LAK predicts that a Cl_O center (3-fold site) in strontium tin oxide (space group Imma) (1 of 24 replaced) (remark: doubtful: it includes the strain energy of another functional's geometry) has a ΔE_sub of 4.02 eV.
SevenNet-l3i5 (machine-learned potential) gives a B_C center in Zr2InC MAX phase (1 of 8 replaced) a ΔE_sub of 0.91 eV.
PET-MAD-S 1.6 (machine-learned potential) predicts that a C_N center in WMoN2 (space group P6_3/mmc) (1 of 16 replaced) has a ΔE_sub of 0.34 eV.
MACE-MPA-0 (machine-learned potential) predicts that B substituting for Si (site 3 of 3) in SnSiGe2 (space group P3m1) (1 in 9) has a ΔE_sub of 1.45 eV.